Task: estimate the rSCAN result for Ba2Au5Sb2As [P-4m2] (remark: doubtful).
Answer: density of states within about 0.2 eV of the Fermi level 0.268 states/eV per atom

Task: estimate the BEEF-vdW result for Sr$_{2}$Fe$_{2}$OSe$_{2}$F$_{2}$ [I4/mmm] (treated as non-magnetic).
Answer: theoretical band gap 0.00 eV

Task: estimate the PBEsol result for Co$_{3}$Ni$_{3}$Pt$_{2}$ [Pmmm].
Answer: lattice constant a 3.594 Å, lattice constant b 3.645 Å, lattice constant c 7.151 Å, density 13.17 g/cm³ and mean distance to the nearest neighbour 2.531 Å

Task: estimate the r2SCAN result for half-Heusler TiPtSn.
Answer: Poisson's ratio (Hill average) 0.317, longitudinal speed of sound in a polycrystal 4.817 km/s, transverse speed of sound in a polycrystal 2.494 km/s and elastic Debye temperature 307.5 K

Task: estimate the HSE06 result for SrPdBr$_{6}$ [R-3].
Answer: theoretical band gap 1.87 eV

Q: What does r2SCAN+rVV10 give for CoPtNiSi3 (cobalt platinum nickel silicide) [Pmm2, orthorhombic] (uniaxially strained by -3.6% along [100], zero transverse strain)?
A: The density of states within about 0.2 eV of the Fermi level is 0.499 states/eV per atom, the energy relative to the unstrained cell is 12.29 meV/atom and the uniaxial stress, positive in tension is -8.223 GPa.

Q: What does HSE06+D3 give for C$_{6}$H$_{12}$N$_{2}$O$_{8}$ [P-1]?
A: The longest distance from O to its first shell of neighbours is 1.254 Å.

Task: estimate the rVV10 result for Ta$_{4}$MoSSe$_{9}$ [R3m] ((0001) biaxial strain, ε$_{∥}$ = +2.4%, ε$_{⊥}$ = 0).
Answer: density of states within about 0.4 eV of the Fermi level 0.580 states/eV per atom, energy relative to the unstrained cell 15.38 meV/atom and mean in-plane stress, positive in tension 4.426 GPa

Q: What does rVV10 give for Nb2Ta2S7Te [Pm] (on the lattice of Nb2Re2S7Te)?
A: The bulk modulus is 62 GPa.

Task: estimate the r2SCAN result for In$_{4}$SnSb$_{2}$Se [Fmm2].
Answer: lattice constant a 9.169 Å, lattice constant b 9.173 Å, lattice constant c 13.03 Å, density 5.458 g/cm³ and mean distance to the nearest neighbour 2.800 Å

Q: What does r2SCAN give for C$_{7}$H$_{6}$ClNO$_{2}$ [P-1] (pressurized to 3 GPa)?
A: The theoretical smallest direct gap is 3.667 eV.

Q: What does PBEsol give for CoAu$_{2}$CuIn [P3m1]?
A: The volume is 17.0 Å³/atom.